{"compound": "gaseous CrO2Br2⁻", "system": "doublet, anion of: dibromodioxochromium", "method": "ωB97X-D3(BJ)", "distance between the central Cr atom and a coordinating O atom [Å]": 1.566, "distance between the central Cr atom and a coordinating Br atom [Å]": 2.372, "∠Br–Cr–Br [deg]": 102, "Br–Cr–O interatomic angle [deg]": 109, "∠O–Cr–O [deg]": 117}
{"compound": "gaseous CrOCl", "system": "name: chlorooxochromium", "method": "ωB97X-D3(BJ)", "chromium–oxygen distance [Å]": 1.572, "chromium–chlorine distance [Å]": 2.170, "Cl–Cr–O interatomic angle [deg]": 138}
{"compound": "gaseous Cr(acac)⁻", "system": "septet, anion of: (acetylacetonato)chromium", "method": "ωB97X-D3(BJ)", "distance between the central Cr atom and a coordinating O atom [Å]": 2.193, "∠O–Cr–O [deg]": 83}